First-principles data

| Formula | System | Theory | Remark | Change in adsorption energy from the clean surface (positive if weaker) [eV] |
|---|---|---|---|---|
| H adatom on Ru(10-15) with 1.2 1,3-cyclohexadiene molecules per nm² preadsorbed | 1.69 nm² cell, chd: 1,3-cyclohexadiene | r2SCAN+rVV10//rev-vdW-DF2 | the same calculation in rev-vdW-DF2 missed its lab check on clean surfaces; the clean surface's cell may differ in width | 0.01 |
| MoCl4 adsorbed on Si-terminated Mo3Si(110) precovered with 14.8 H per nm² | 1.35 nm² cell | r2SCAN+rVV10//rev-vdW-DF2 | the same calculation in rev-vdW-DF2 missed its lab check on clean surfaces; an adsorbed state may be short-lived; it may split as it lands | -0.08 |
| N₂H₄ on EtCp-precovered Ir(211) (1.6 EtCp/nm²) | 1.82 nm² cell | RPBE//rev-vdW-DF2 | the same calculation in rev-vdW-DF2 missed its lab check on clean surfaces; the clean surface's cell may differ in width | 0.50 |
| Rh(hfac)(CO)2 adsorbed on Rh(211) precovered with 5.6 Al per nm² | 1.78 nm² cell, hfac: hexafluoroacetylacetonate | r2SCAN+rVV10//rev-vdW-DF2 | the same calculation in rev-vdW-DF2 missed its lab check on clean surfaces; it may split as it lands; the slab's lower magnetic state isn't used; it binds differently on the clean surface | -1.49 |
| CH₃O on C₆H₆/Mo(321) at a precoverage of 1.2 C₆H₆/nm² | 1.67 nm² cell | rev-vdW-DF2 | this method missed its lab check on clean surfaces; the clean surface's cell may differ in width | 0.01 |